DFT results

At the DFT-r2SCAN level, an O atom (bonded to 1 Ga and 2 Zn at 1.86 to 1.95 Å) in a-InGaZnO4 at a low density of 5.53 g/cm³ (defect-free, quenched sample 5) (remark: such values missed their lab check; a learned potential made the glass) shows a C_Q (e²qQ/h) of ¹⁷O of 3.48 MHz and a quadrupolar asymmetry of 0.53.